DFT results

Formula, Symmetry, Method, Imaginary part of the dielectric constant due to interband transitions at 0.5 eV, Imaginary part of the dielectric constant due to interband transitions at 0.75 eV, Imaginary part of the dielectric constant due to interband transitions at 1 eV, Imaginary part of the dielectric constant due to interband transitions at 1.25 eV, Imaginary part of the dielectric constant due to interband transitions at 1.5 eV, Imaginary part of the dielectric constant due to interband transitions at 2 eV
tetragonal Sc2Ti2Ge2C, I4/mmm, r2SCAN, 27, 23, 20, 21, 20, 17
rhombohedral zirconium ruthenium antimonide (Zr3Ru4Sb), R-3m, r2SCAN, 18, 9.8, 11, 21, 28, 20